According to r2SCAN on HSE06 geometries, N on Ga's site in wurtzite GaN (space group P63mc) (charge +3, spin 1/2, about Cs symmetry, nucleus: Ga with 4 N at 1.94 to 1.96 Å, 3.49 Å from the atom with the most spin) has a ⁶⁹Ga nuclear quadrupole coupling eQV_zz/h of 4.06 MHz and a net spin within the atom's Voronoi cell of -0.002 electrons.
At the DD-PBE0 on HSE06 geometries level, Nᵢ in β-gallia (charge +2, spin 1/2, about C1 symmetry, nucleus: Ga with 6 O at 1.90 to 2.05 Å, 2.77 Å from the atom with the most spin) shows a ⁶⁹Ga nuclear quadrupole coupling eQV_zz/h of 7.76 MHz and a net spin within the atom's Voronoi cell of 0.014 electrons.
At the hybrid DFT (HSE06) level, Ga_Al in alpha-aluminium oxide (charge -1, spin 1/2, about C3 symmetry, nucleus: Ga with 6 O at 2.00 to 2.26 Å, part of the defect and with the most spin) (remark: this charge is never the stable one) shows a ⁶⁹Ga nuclear quadrupole coupling eQV_zz/h of 20.0 MHz, an asymmetry of the EFG tensor of 0.00, a net spin within the atom's Voronoi cell of 0.442 electrons, a l = 0 projected spin population in the atom's PAW sphere of 0.425 electrons, a p-orbital spin population in the atom's PAW sphere of 0.007 electrons and a d-projected spin magnetization within the atom's PAW sphere of 0.001 electrons.
At the DD-PBE0 on HSE06 geometries level, Al on Zn's site next to a vacancy of Zn in InGaZnO4 (space group P2/m) (Ga and Zn ordered in rows, charge 0, spin 1/2, about C1 symmetry, nucleus: Ga with 5 O at 1.87 to 2.17 Å, 1.9 Å from the atom with the most spin) (remark: this charge is never the stable one) shows a ⁶⁹Ga nuclear quadrupole coupling eQV_zz/h of -11.6 MHz and a net spin within the atom's Voronoi cell of -0.009 electrons.